rev-vdW-DF2//r²SCAN+rVV10 gives the ligand transfer F* + SnCl4 → Cl* + SnFCl3, which hands Cl to a top Si atom (originally bonded to 3 O and 1 F) on amorphous SiO2 with 4.1 F per nm² (1.45 nm² cell) (remark: r2SCAN+rVV10 missed its lab check on barriers; one patch of a glass that a learned potential made; the surface is metastable, as it has a lower form) an activation energy from the adsorbed state of 1.56 eV, a transition state energy with respect to the separated reactants of 1.07 eV, a reverse activation energy from the adsorbed products of 0.33 eV and an Ea,overall (largest rise from any state to a later one, incl. desorption) of 1.56 eV.